First-principles data

## HfO₂, polar orthorhombic Pca21 structure, O sublattice 1.56% vacant with no charge compensation, stress-free Hf₃₂O₆₃ supercell, lowest-barrier unconstrained polarization reversal pathway found in 32 f.u.
r2SCAN+rVV10 results
volume per cation at the transition state: 32.79 Å³
computed bandgap (at the transition state): 2.06 eV

## bare Ru(0001), reaction AlMe2(OiPr) → AlMe(OiPr)* + Me* (AlMe2(OiPr) = isopropoxodimethylaluminium) at a full inhibitor layer of bis(dimethylamino)dimethylsilane (bound by SiMe2(NMe2)2 → SiC6H17N2* + ½ H2; 1.9 per nm²), 1.57 nm² cell, gas at 10 Pa
transition-state theory on optB88-vdW//r2SCAN+rVV10 results
remark: not checked against measurements; from a constrained structure, not a true saddle; the inhibitors move aside, over an unknown barrier; the product can fall back, so it assumes a further step that takes 1 s; the top may be a constrained point on the way into the layer; with estimated vibrations
common logarithm of the net per-site reaction rate in s⁻¹ at 150 °C, competition from other reactions ignored: -4.3
common logarithm of the net per-site reaction rate in s⁻¹ at 250 °C, competition from other reactions ignored: -6.3
common logarithm of the net per-site reaction rate in s⁻¹ at 350 °C, competition from other reactions ignored: -7.8

## V_O defect in amorphous In-Ga-Zn oxide, In/Ga/Zn = 1/2/1, 171-atom model no. 4
r2SCAN + transition-state theory results
remark: a learned potential made the glass; not checked against measurements; corrected for the glass's own relaxation
defect diffusivity at 100 °C in charge state +2, as log10(D in cm²/s): -27.1
defect diffusivity at 200 °C in charge state +2, as log10(D in cm²/s): -21.7
defect diffusivity at 300 °C in charge state +2, as log10(D in cm²/s): -18.2
defect diffusivity at 400 °C in charge state +2, as log10(D in cm²/s): -15.7

## aminated m-HfO₂(001) (3.8 bridging NH₂, 3.8 bridging OH per nm²) with adsorbed H₂O, coverage 0.95 per nm², reacted: split into OH (on Hf) and H (on N), 1 O-H bond opened
HSE06-D3//r2SCAN+rVV10 results
remark: not checked against measurements; the surface is metastable, as it has a lower form; other products may be lower
energy change on reactive adsorption of the gas-phase molecule (negative if exothermic): -1.47 eV

## bond scission in CH₃C(C)(CH₂)NH₂* to give CH₃C(C)CH₂* and NH₂* on a β-Mo₂N(001) slab terminated by Mo and N atoms
harmonic transition-state theory on optB88-vdW//rev-vdW-DF2 results
remark: the same calculation in rev-vdW-DF2 missed its lab check on barriers
log10 of the forward rate constant in s⁻¹ at 200 °C: 5.4
log10 of the forward rate constant in s⁻¹ at 300 °C: 7.0
log10 of the forward rate constant in s⁻¹ at 400 °C: 8.2
log10 of the backward rate constant in site⁻¹ s⁻¹ at 300 °C and unit coverages: 0.8

## electron-impact dissociative attachment of CHCl gas forming CH and Cl⁻
CCSD(T)//ωB97X-D3(BJ) results
remark: not checked against measurements; a ground state's spin is unsure; spin-contaminated
thermochemical threshold at 0 K: 0.42 eV

## an O vacancy with added H and OH near the interface of amorphous SiO2 on amorphous InGaZnO4 (model 2), 1.7 Å into the amorphous SiO2 from interface 1
r²SCAN results
remark: one site in one model; shallow levels aren't counted; a lower structure may be missing
lowest-formation-energy charge state across the whole amorphous InGaZnO₄ band gap: 0.00 e

## Σ27 (552)[1-10] symmetric tilt grain boundary in fcc Al
PBEsol + Landauer transport results
remark: the same calculation in r2SCAN missed its lab check
resistance-area product: 0.383 fΩ m²
mean electron reflection probability: 35.9 %
Landauer conductance per unit area: 0.9358 ×10¹⁵ S/m²

## InAs:Be (F-43m, N_Be = 6.6×10²⁰ cm⁻³, 3.7% of In sites), periodic dopant array, charge state q = 0, cell fixed to the undoped r2SCAN+rVV10 lattice, no SOC
TASK on r2SCAN geometries results
remark: the same calculation in HSE06 missed its lab check
increase in the optical gap ΔEg,opt: 0.436 eV
hole optical mass: 0.478 m_0
bare plasma frequency ωp: 1.38 eV

## gas-phase reaction RhHF2 → RhF + HF
ωB97M(2)//PBE0-D3(BJ) results
remark: not checked against measurements; spin-orbit coupling is treated only roughly; the program warned about an electronic state
heat of reaction at 298 K (ΔH, negative if exothermic): 75.6 kJ/mol

## Be + Zn system (two neutral atoms in free space), pair energy minus the sum of the isolated-atom energies, lowest state found
scalar-relativistic MP2 results
remark: not checked against measurements
potential energy of interaction with the atoms 0.8 Å apart: 55.93 eV
potential energy of interaction with the atoms 0.9 Å apart: 36.33 eV
potential energy of interaction with the atoms 1 Å apart: 24.79 eV
potential energy of interaction with the atoms 1.1 Å apart: 17.40 eV
potential energy of interaction with the atoms 1.2 Å apart: 12.36 eV
potential energy of interaction with the atoms 1.3 Å apart: 8.852 eV

## an O vacancy near the interface of amorphous HfO2 on amorphous InGa3Zn2O8, 5.0 Å into the amorphous InGa3Zn2O8 from interface 1, at a site bonded to 2 Ga + 1 Zn
HSE06 results
remark: one site in one model
net magnetic moment (spin only) in charge state 0: 0.00 μB
d(Ga–Ga), shortest across the vacancy in the 0 charge state: 2.89 Å